Calculated properties

Ca2ThIr2 [I4/mmm] was studied in r²SCAN, where its magnetic moment per atom equals 0.0 Bohr magnetons per atom.
TaVAl2B8 [Pmma] was studied in r²SCAN, where its magnetic moment per atom equals 0.0 Bohr magnetons per atom.
CuPt3AlSn3Te4 [P1] was studied in rev-vdW-DF2, where its magnetic moment per atom equals 0.0 Bohr magnetons per atom.
Tl2WO6 [P2/c] was studied in r²SCAN, where its magnetic moment per atom equals 0.0 Bohr magnetons per atom.
Sr2LaSb3O11 [Pn-3] was studied in r²SCAN, where its magnetic moment per atom equals 0.0 Bohr magnetons per atom.
Within r²SCAN, ZnAlSbTe [Pmn21] is found to have a magnetic moment per atom of 0.0 Bohr magnetons per atom.
Within r2SCAN+rVV10, CsC8Te [P21/c] is found to have a magnetic moment per atom of 0.0 Bohr magnetons per atom.
cristobalite-type BAsO4 was studied in r2SCAN+rVV10, where its magnetic moment per atom equals 0.0 Bohr magnetons per atom.
Ti2O3 [C2/c] was studied in r2SCAN+U (remark: the magnetic order is undecided), where its magnetic moment per atom equals 0.0 Bohr magnetons per atom.
Within r²SCAN, TiVCN [R3m] is found to have a magnetic moment per atom of 0.0 Bohr magnetons per atom.
Within GGA-PBEsol, AcRhSi3 [I4mm] is found to have a magnetic moment per atom of 0.0 Bohr magnetons per atom.
LuCo2B2 [I4/mmm] was studied in r²SCAN, where its magnetic moment per atom equals 0.0 Bohr magnetons per atom.
Th3PaC4 [C2/m] was studied in r2SCAN+rVV10, where its magnetic moment per atom equals 0.0 Bohr magnetons per atom.
Within optB86b-vdW, ZnSnBrF3 [R3m] is found to have a magnetic moment per atom of 0.0 Bohr magnetons per atom.
Within r²SCAN, YSc2Ru5Si [R-3m] (remark: the magnetic order is undecided) is found to have a magnetic moment per atom of 0.0 Bohr magnetons per atom.
Within r²SCAN, Ti3WC4 [R-3m] is found to have a magnetic moment per atom of 0.0 Bohr magnetons per atom.